First-principles data

[r2SCAN, with independent particles] Heusler Fe2TiSn (Fm-3m): 365 nm k value of the film = 2.78, film refractive index at 365 nm = 2.68
[r2SCAN+U with the gap of HSE06, with independent particles] laihunite (Fe3O8Si2): 365 nm k value of the film = 0.25, film refractive index at 365 nm = 2.09
[r2SCAN, with independent particles] Ca3Ga4Ni4 (I-43m, No. 217): 365 nm k value of the film = 2.14, film refractive index at 365 nm = 1.93
[r2SCAN, with independent particles] Pd4In3 (R-3): 365 nm k value of the film = 2.03, film refractive index at 365 nm = 2.01
[r2SCAN+rVV10, with independent particles] Ag2SbTe3 (Immm): 365 nm k value of the film = 3.22, film refractive index at 365 nm = 1.56
[r2SCAN+rVV10, with independent particles] SSe2Zr2 (C2/m, No. 12): 365 nm k value of the film = 0.90, film refractive index at 365 nm = 2.41
[r2SCAN, with independent particles] YOs2Si2 (I4/mmm): 365 nm k value of the film = 1.61, film refractive index at 365 nm = 2.70
[r2SCAN, with independent particles] GdPd2Si (Pnma): 365 nm k value of the film = 2.26, film refractive index at 365 nm = 2.36
[r2SCAN with the gap of HSE06, with independent particles] CrKS4Sn (Pm, No. 6): 365 nm k value of the film = 0.67, film refractive index at 365 nm = 3.11
[r2SCAN, with independent particles] B2Co3Sc (P6/mmm, No. 191): 365 nm k value of the film = 2.39, film refractive index at 365 nm = 2.53
[r2SCAN, with independent particles] CuO2Pd (Pmmm, No. 47): 365 nm k value of the film = 1.02, film refractive index at 365 nm = 2.38
[r2SCAN+rVV10, with independent particles] BiMgRh (Pnma, No. 62): 365 nm k value of the film = 2.46, film refractive index at 365 nm = 2.26